Simulation summary

We ran PBEsol ΔSCF on r²SCAN geometries on an N atom (bonded to 5 Ti at 2.01 to 2.17 Å and 1 La at 2.37 Å; bonded to the added La; 1.2 Å into the electrode from the electrode's outer plane that the polarization points towards) at La on Ti's site (0.3 Å outside the electrode's outer plane that the polarization points towards) in a stack of orthorhombic-phase Hf<sub>0.5</sub>Zr<sub>0.5</sub>O<sub>2</sub> with TiN(111) top and bottom electrodes and 5.6 O atoms added per nm² (remark: atoms' shifts narrowly missed their lab check; one small model of the interface; the oxide has a head-to-head domain wall) and found that its N 1s BE (vs. E<sub>F</sub>, calibrated to one measured line) is 397.25 eV, its ΔBE of N 1s (reference: mean line inside the electrode, defect absent) is 0.01 eV, its initial-state part of ΔE<sub>B</sub>(N 1s) w.r.t. the mean E<sub>B</sub> of interior electrode sites with the defect absent is -0.09 eV and its screening term of ΔBE(N 1s) vs. avg. BE inside the electrode without the defect is 0.10 eV.
When an N atom (in a molecule with no bond to the surface; bonded to 3 C; one of 2 alike) of intact adsorbed 1,3-dimethylimidazol-2-ylidene on (OH + H)/Si(100)-(2×1) (one pair per dimer, all OH on one side of the row) (θ = 0.85 nm⁻²) is calculated with PBEsol ΔSCF on r²SCAN+rVV10 geometries (remark: the surface is metastable, as it has a lower form; at best metastable, as a reacted form is lower; less sure, as electrons probably drifted into a level that the hole pulls down), the E<sub>B</sub>(N 1s) (adsorbate-free surface E<sub>vac</sub> = 0, calibrated to one experimental line) is 406.16 eV.
We ran r²SCAN ΔSCF on r²SCAN+rVV10 geometries on an N atom (bonded to 2 C and Hf; one of 2 alike) of intact adsorbed Hf(NMe2)4 on pristine GaAs(110) (θ = 0.74 nm⁻²) (remark: its lab check passed, but had no case like this) and found that its E<sub>B</sub>(N 1s) (adsorbate-free surface E<sub>vac</sub> = 0, calibrated to one experimental line) is 403.15 eV.
We ran r²SCAN ΔSCF on r²SCAN+rVV10 geometries on an N atom (bonded to H and 2 C, and to Hf of the surface) of intact adsorbed HNEt2 on amorphous HfO<sub>2</sub> with 6.7 OH groups/nm² (θ = 0.84 nm⁻²) (remark: its lab check passed, but had no case like this; one small patch, and a learned potential made the glass) and found that its E<sub>B</sub>(N 1s) (adsorbate-free surface E<sub>vac</sub> = 0, calibrated to one experimental line) is 404.31 eV.